{"compound": "tetragonal Pt4Ni2CoFe", "space_group": "I4/mmm, no. 139", "method": "HISS", "net magnetic moment [μB per atom]": 1.27}
{"compound": "orthorhombic gadolinium(III) telluride (100) surface", "space_group": "Pnma, no. 62", "system": "11.9 Å film", "method": "HISS", "net magnetic moment [μB per atom]": 2.80}
{"compound": "tetragonal NiCoTa (100) surface", "space_group": "I4mm, no. 107", "system": "4.7 Å film", "method": "PBEsol", "net magnetic moment [μB per atom]": 0.22}
{"compound": "Pu2Zn3Ga", "space_group": "R-3m", "method": "HSE06", "net magnetic moment [μB per atom]": 1.84}
{"compound": "rhombohedral Ni3Pt (10-10) surface", "space_group": "R-3m, no. 166", "system": "4.5 Å film", "method": "HSE06", "net magnetic moment [μB per atom]": 0.84}
{"compound": "rhombohedral V2Te3", "space_group": "R-3, no. 148", "method": "PBEsol", "remark": "not the ground state", "net magnetic moment [μB per atom]": 0.68}
{"compound": "InNiO3", "space_group": "Pnma", "system": "(001) surface, 7.6 Å film", "method": "HSE06", "net magnetic moment [μB per atom]": 0.20}
{"compound": "Pd8Nb", "system": "(100) thin film, about 8 Å thick ({110} on the underlying cubic axes), with Ni for the outermost Pd", "method": "HSE06", "net magnetic moment [μB per atom]": 0.33}
{"compound": "orthorhombic dysprosium aluminate", "method": "MS-B86bl", "net magnetic moment [μB per atom]": 1.00}
{"compound": "MgV2Cl6", "space_group": "C2/m", "system": "sheet, 2 layers", "method": "SCAN+rVV10", "remark": "not the ground state", "net magnetic moment [μB per atom]": 0.67}
{"compound": "U4ReOsAl6", "space_group": "P-3m1", "method": "r²SCAN", "net magnetic moment [μB per atom]": 0.90}
{"compound": "trigonal Pd3Co3Fe2 (11-20) surface", "space_group": "P3m1, no. 156", "system": "4.0 Å film", "method": "PBEsol", "net magnetic moment [μB per atom]": 1.55}
{"compound": "Fe5Co6Si", "space_group": "Immm", "system": "(001) surface, 17.7 Å film", "method": "r²SCAN", "net magnetic moment [μB per atom]": 2.07}
{"compound": "FePt2Ga", "space_group": "I4/mmm", "method": "LDA", "net magnetic moment [μB per atom]": 0.79}
{"compound": "Fe", "space_group": "P6/mmm", "system": "(11-20) surface, 5.7 Å film", "method": "PBEsol", "remark": "doubtful", "net magnetic moment [μB per atom]": 0.85}
{"compound": "tetragonal Co5BSi2", "space_group": "I4/mcm, no. 140", "method": "PBEsol", "net magnetic moment [μB per atom]": 0.38}